Computed values

HSE06 run on strontium manganese tin oxide (Sr2MnSnO6) (space group I4/m, #87), (001) biaxial strain, ε = +2.4% finished: strain normal to the (001) plane = -1.559 %